DFT results

Within DFT-PBEsol, a random distribution of Ti on the Sc sublattice of cubic scandium trialuminide (Al3Sc) (Pm-3m, cubic) (Sc-site fraction 23%, overall site fraction 5.8/100) is found to have a typical nearest-neighbor distance d(Ti–Ti) of 4.05 angstrom, a typical nearest-neighbor distance from Ti to Sc of 4.03 angstrom, a typical nearest-neighbor distance from Ti to Al of 2.81 angstrom, a typical nearest-neighbor distance d(Sc–Sc) of 4.02 angstrom, a typical nearest-neighbor distance from Sc to Al of 2.85 angstrom and a typical nearest-neighbor distance d(Al–Al) of 2.83 angstrom.